Within PBE, sodium selenide in No. 139 is found to have a bulk modulus of 24 GPa.

ordered PbTe₀.₇₅S₀.₂₅ in No. 221 was studied in PBE, where its bulk modulus equals 41 GPa.

Within PBE, Ru2Ni2SnGeSi2 in Pm is found to have a bulk modulus of 156 GPa.

Cd₂HgSeTe₂ in No. 156 was studied in PBE+D3, where its bulk modulus equals 42 GPa.